Computed values

Formula  Symmetry  lab value  Theory  Result
Ti4CN2  I4/mmm  -  r²SCAN  density 4.994 g cm⁻³; average distance from each atom to its closest neighbor 2.078 Å; lattice parameter a 4.234 Å; unit-cell edge length c 8.587 Å; mean radius of the first coordination shell around the titanium site 2.115 Å
MgZrCu  P4/nmm  -  r²SCAN  density 5.320 g cm⁻³; average distance from each atom to its closest neighbor 2.770 Å; lattice parameter a 3.204 Å; unit-cell edge length c 10.89 Å; average distance from the Cu site to its 12 nearest neighbors 2.925 Å
BaZn2SiSn  I4mm  -  r²SCAN  density 5.966 g cm⁻³; average distance from each atom to its closest neighbor 2.793 Å; lattice parameter a 4.646 Å; unit-cell edge length c 10.70 Å; average distance from the Si site to its 5 nearest neighbors 2.626 Å
L12 Al3Y  Pm-3m  Al3Y (hexagonal, high-temperature): density 3.6 g/cm³  r²SCAN  density 3.687 g cm⁻³; average distance from each atom to its closest neighbor 3.002 Å; lattice parameter a 4.245 Å; average distance from the Al site to its 12 nearest neighbors 3.002 Å